Formula & Symmetry & Case & Theory & Remark & Density of states within about 0.4 eV of the Fermi level [states/eV per atom] \\
\hline
NbTiS4 & P-6m2, hexagonal & neutral Ti vacancy, 24 atoms per supercell & r²SCAN+D3(BJ) & doubtful: the cells may differ in a second way, such as a distortion that only some of them made, so their differences needn't come from the stated change & 0.540 \\
WTi4C5 & R-3m, rhombohedral & Nb-for-Ti substitution (site 2 of 2), 8.33% Nb doping & DFT (PBE) & - & 0.278 \\
Sn4Bi2Se7 & C2/m, monoclinic & Sb-for-Sn substitution (site 2 of 2), 12.5% Sb doping & DFT-LDA & - & 0.186 \\
hcp Zn & P63/mmc & Cd substituting for Zn, 4.17% Cd & DFT (PBE) & - & 0.235 \\